Calculated properties

GaCuSiSe4 (space group I-4, tetragonal), cadmium replacing gallium, substituted fraction x = 1/5 by mBEEF (remark: doubtful: it includes the strain energy of another functional's geometry) => energy of substitution 0.9 eV
Al2Ga2La (space group I4/mmm, tetragonal), strontium replacing lanthanum, substituted fraction x = 1/9 by r2SCAN+SOC => energy of substitution 0.7 eV
GaHf3N2 (space group P63/mmc, hexagonal), sulfur replacing nitrogen, substituted fraction x = 1/16 by PET-OMat-S (machine-learned potential) => energy of substitution 2.5 eV
GeS (space group Amm2, orthorhombic), antimony replacing germanium (4-fold site), substituted fraction x = 1/12 by DFT (r2SCAN) (remark: doubtful: it includes the strain energy of another functional's geometry) => energy of substitution 0.5 eV
RuZr6Te2 (space group P31m, trigonal), bromine replacing tellurium, substituted fraction x = 1/6 by rev-vdW-DF2 (remark: doubtful: it includes the strain energy of another functional's geometry) => energy of substitution 1.2 eV
stannite SnZnCu2S4, calcium replacing tin, substituted fraction x = 1/4 by r2SCAN+rVV10 => energy of substitution -1.7 eV
SnIn2Ni6Sb (space group P2, monoclinic), aluminum replacing indium (site 2 of 2), substituted fraction x = 1/6 by rev-vdW-DF2 (remark: doubtful: it includes the strain energy of another functional's geometry) => energy of substitution -0.5 eV
HfTa2Nb3C6 (space group P3m1), N substituting for C (site 5 of 6), 1 in 24 by MACE-MPA-0 (machine-learned potential) => energy of substitution -0.9 eV
Ga2In3Sc3N8 (space group C2/m, monoclinic), sulfur replacing nitrogen (site 5 of 5), substituted fraction x = 1/24 by DFT (r2SCAN) => energy of substitution 1.4 eV
NiTi3Zr3Sb2 (space group P31m, trigonal), vanadium replacing titanium, substituted fraction x = 1/9 by DFT (PBEsol) => energy of substitution 0.7 eV
ZnRhHfSc (space group F-43m, cubic), silver replacing rhodium, substituted fraction x = 1/8 by MS-PBEl (remark: doubtful: it includes the strain energy of another functional's geometry) => energy of substitution 1.5 eV
Ge5Si4C (space group Imm2, orthorhombic), gallium replacing silicon (site 1 of 4), substituted fraction x = 1/20 by r2SCAN+SOC (remark: doubtful: it includes the strain energy of another functional's geometry) => energy of substitution 0.0 eV
Mn2Cu2Ca3As4 (space group P-3m1, trigonal), zinc replacing arsenic (3-fold site), substituted fraction x = 1/12 by MACE-MPA-0 (machine-learned potential) => energy of substitution 2.3 eV
Pt9Rh2Fe (space group P4/mmm, tetragonal), ruthenium replacing iron, substituted fraction x = 1/4 by MACE-MPA-0 (machine-learned potential) => energy of substitution 1.1 eV
SnMoO4 (space group I41md), Ta substituting for Mo, 1 in 4 by hybrid DFT (HSE06) (remark: not the ground state; doubtful: it includes the strain energy of another functional's geometry) => energy of substitution -3.2 eV
RhTi2N (space group R-3m, rhombohedral), carbon replacing nitrogen, substituted fraction x = 1/7 by r2SCAN+SOC (remark: doubtful: it includes the strain energy of another functional's geometry) => energy of substitution 1.7 eV
InS (space group Pnnm), Fe substituting for S, 1 in 16 by hybrid DFT (HSE06) => energy of substitution 3.4 eV
In2Ag3Au (space group P3m1, trigonal), cadmium replacing silver (site 4 of 6), substituted fraction x = 1/24 by SevenNet-0 (machine-learned potential) (remark: doubtful: it relaxed to a cell whose proportions differ from the given one's by over 8%) => energy of substitution -0.2 eV
ordered In0.125Ga0.875P (space group R3m, rhombohedral), sulfur replacing phosphorus (site 3 of 8), substituted fraction x = 1/24 by PET-OMat-S (machine-learned potential) => energy of substitution 0.0 eV
half-Heusler TiPtGe (space group F-43m), Sr substituting for Ti, 1 in 8 by DFT (PBEsol) => energy of substitution 2.7 eV
Co2B (space group I4/mcm, tetragonal), scandium replacing cobalt, substituted fraction x = 1/16 by DFT (r2SCAN) => energy of substitution 0.2 eV
O1-NiO2, titanium replacing nickel, substituted fraction x = 1/9 by optB88-vdW (remark: doubtful: it includes the strain energy of another functional's geometry) => energy of substitution -6.1 eV
L12 Pd3Fe, yttrium replacing palladium, substituted fraction x = 1/24 by hybrid DFT (HSE06) (remark: doubtful: it includes the strain energy of another functional's geometry) => energy of substitution -1.6 eV
Al4P2AsSb (space group Amm2, orthorhombic), selenium replacing arsenic, substituted fraction x = 1/6 by DFT (PBEsol) (remark: doubtful) => energy of substitution 0.1 eV